Calculated properties

* Sc6FeSb2 (space group P-62m, #189): r2SCAN largest atom-resolved magnetic moment 2.38 μ_B, absolute DOS spin polarization at EF 56 %
* Zn3FeInO6 (space group R3m, #160): r²SCAN+U magnetization M 0.00 Bohr magnetons per atom
* WOCl3 (space group P42/mnm, #136): r2SCAN mean atomic volume 23.5 Å³/atom
* CsCoCl4 (space group I41/a, #88): r²SCAN+U mass per unit volume 2.70 g/cm^3, E_hull (compound itself excluded from the hull) 68 meV/atom
* Sr2CrRuO6 (space group Cmc21, #36): r²SCAN+U largest atom-resolved magnetic moment 2.17 μ_B, Js 0.00 T, E(lowest non-FM order) − E(FM) -268 meV per magnetic atom
* Cs2MgPd3Tl4 (space group R-3m, #166): r2SCAN mass per unit volume 7.79 g/cm^3, E_hull (compound itself excluded from the hull) 32 meV/atom, cohesive energy per atom 2.68 eV per atom, electronic density of states at the Fermi level N(EF) 0.20 per eV per atom
* cubic perovskite RbTaO3: PBE magnetization M 0.00 Bohr magnetons per atom
* PaAl2 (space group I41/amd, #141): r2SCAN mean atomic volume 19.6 Å³/atom
* CeFeCoP2 (space group I-4m2, #119): r2SCAN heat of formation -0.94 eV per atom
* Li3(TeO3)(OH) (space group P-3m1, #164): r²SCAN+rVV10 magnetization M 0.00 Bohr magnetons per atom
* CaP2N4 (space group I-4, #82): r2SCAN mass per unit volume 3.12 g/cm^3, E_hull (compound itself excluded from the hull) -189 meV/atom, cohesive energy per atom 5.00 eV per atom
* CaZnIn (space group P-62m, #189): r2SCAN mean atomic volume 23.5 Å³/atom